| Crystal | Case | Functional | Remark | Result |
|---|---|---|---|---|
| Si at the coincidence interface of Rh(111) with N-terminated TiN(111) | one solute atom per 1.00 nm², matched at 16:13 surface cells, rotated by 13.9°, TiN strained by -0.4% and -0.4% | PBEsol | the same calculation in r2SCAN missed its lab check; an idealized interface, with no sites tried inside the TiN | Rice-Wang strengthening energy per solute atom (positive = strengthening, negative = embrittling), solute remaining on the TiN surface -0.56 eV |
| interfacial Al in the Ru(0001)/Ti-TiN(111) coincidence interface (Ti-terminated TiN) | one solute atom per 1.01 nm², matched at 16:13 surface cells, rotated by 13.9°, TiN strained by 0.3% and 0.3% | r2SCAN | this method missed its lab check; an idealized interface, with no sites tried inside the TiN; the conductor would break within itself first | Rice-Wang strengthening energy per solute atom (positive = strengthening, negative = embrittling), solute remaining on the TiN surface 1.00 eV; ΔW_sep (solute on the TiN fracture surface) 0.16 J/m2 |